Computed values

PBEsol predicts that Fe6V7 (R-3m, #166) has a DOS near E_F (about ±0.4 eV) of 1.300 states/eV per atom, a spin polarization near E_F of -6.58 % and a largest atomic spin magnetic moment of 0.874 μB.
PBEsol gives CdNi2O4 (Fd-3m, #227) (FM state) a DOS near E_F (about ±0.4 eV) of 0.526 states/eV per atom, a spin polarization near E_F of 75.04 % and a largest atomic spin magnetic moment of 0.737 μB.
PBE gives Sn2Si4CGe5 (P3m1) a DOS near E_F (about ±0.4 eV) of 0.135 states/eV per atom.
LDA gives CoMn2Ni (Pmmm, #47) ((001) biaxial strain, ε = -2%) a DOS near E_F (about ±0.4 eV) of 1.319 states/eV per atom and a largest atomic spin magnetic moment of 1.796 μB.